Q: What does RPBE ΔSCF on r2SCAN+rVV10 geometries give for a surface Ti atom (bonded to 4 Si, and to 2 O and Ru of the adsorbate; level with the adsorbate-free surface's top heavy atom) beside reacted RuO4 (split into O3Ru (on Si and Ti) and O (on Si and Ti)) on bare C54-TiSi2(001) (coverage 0.64 per nm²) (remark: its lab check passed, but had no case like this; the thin slab distorts; the surface is metastable, as it has a lower form; other products may be lower)?
A: The Ti 2p3/2 chemical shift referenced to the substrate's own Ti 2p3/2 line is 0.90 eV.

Task: estimate the RPBE ΔSCF on r2SCAN+rVV10 geometries result for a surface Ti atom (bonded to 5 N, and to N of the adsorbate; 0.1 Å below the adsorbate-free surface's top heavy atom; one of 2 alike) beside the adsorbed product of the step Hf(NMe2)4 → Hf(NMe2)3* + NMe2* on clean TiN(100) (at a coverage of 0.86/nm²) (remark: its lab check passed, but had no case like this; the program warned about the relaxation's electronic state; the product may have lower forms).
Answer: Ti 2p3/2 chemical shift referenced to the substrate's own Ti 2p3/2 line -0.07 eV